Simulation summary

| Crystal | Space group | Method | Remark | ΔE_f [eV atom⁻¹] |
|---|---|---|---|---|
| Mn₂V₃Pt₂Ni₃ | P4/mmm, tetragonal | PET-OMat-S (machine-learned potential) | - | -0.22 |
| Pd₄NiAgSn₂ | Pmmm, orthorhombic | LDA | doubtful: it includes the strain energy of another functional's geometry | -0.31 |
| Zr₄GaB | P4/mcc, tetragonal | BLYP | doubtful: it includes the strain energy of another functional's geometry | -0.33 |
| WMoRuIr₅ | Pmm2, orthorhombic | HSE06 | doubtful: it includes the strain energy of another functional's geometry | -0.34 |
| AuSnBi | C2, monoclinic | r2SCAN | - | 0.03 |
| CsSnBiBr₆ | P312, trigonal | r2SCAN | - | -1.24 |
| Zr₃Hf₅Si₈ | Pm, monoclinic | r2SCAN | - | -0.90 |
| Fe₉Co₂Mn | P4/mmm, tetragonal | PBEsol | - | 0.02 |
| FeRh₂Se₄ | P1̄, triclinic | LDA | doubtful: it includes the strain energy of another functional's geometry | -0.30 |
| PbLa2O4 | Fd-3m | r2SCAN | - | -2.91 |
| CrRu₃ | Pm3̄m, cubic | r2SCAN | - | 0.19 |
| PbZnSSe | R3m, rhombohedral | SCAN | doubtful: it includes the strain energy of another functional's geometry | -0.57 |
| CsHgZnSe₂ | Cmme, orthorhombic | vdW-DF3-opt1 | doubtful: it includes the strain energy of another functional's geometry | -0.59 |
| Ag₂In₂Te₃Se | Pc, monoclinic | PET-OMAD-S (machine-learned potential) | - | -0.24 |
| EuCuTeF | P4/nmm, tetragonal | SevenNet-l3i5 (machine-learned potential) | - | -1.88 |
| Ca₂LaAg₂In₇ | R3̄m, rhombohedral | TPSS | doubtful: it includes the strain energy of another functional's geometry | -0.33 |
| HfMnGaC | P-6m2 | MACE-MPA-0 (machine-learned potential) | - | -0.38 |
| SrAu4Sn | F-43m | r2SCAN | - | -0.41 |
| Nb₄Ru₂NiAl₉ | P4mm, tetragonal | optB86b-vdW | doubtful: it includes the strain energy of another functional's geometry | -0.30 |
| Hg₄Se₃S | Cc, monoclinic | r2SCAN+D4 | doubtful: it includes the strain energy of another functional's geometry | -0.21 |
| HfTa₂WC₃ | R3m, rhombohedral | MS0 | doubtful: it includes the strain energy of another functional's geometry | -0.42 |
| Ti₄CuRh | P4/mmm, tetragonal | PBEsol | - | -0.36 |
| CoAgInSb | P2/m, monoclinic | r2SCAN | - | 0.17 |
| PbZn₂O₃ | Immm, orthorhombic | SevenNet-l3i5 (machine-learned potential) | - | -1.17 |
| YTiMoIr₂ | I4̄m2, tetragonal | PBEsol | - | -0.54 |
| CaCo₂As₂ | I4/mmm, tetragonal | HSE06 | - | -0.53 |
| Mg2RuAl | P63/mmc | r2SCAN | - | -0.23 |
| CdHg₄SeTe₄ | Imm2, orthorhombic | PET-OMat-S (machine-learned potential) | - | -0.23 |
| W₃ZrS₈ | P6̄m2, hexagonal | rSCAN | doubtful: it includes the strain energy of another functional's geometry | -1.04 |
| FeAg₁₂In₃ | P4/mmm, tetragonal | r2SCAN | - | 0.05 |
| Ti2Ta2CoAl7 | Imm2 | PBEsol | - | -0.32 |
| Pb₅SiC₄ | Cm, monoclinic | GAM | doubtful: it includes the strain energy of another functional's geometry | 0.85 |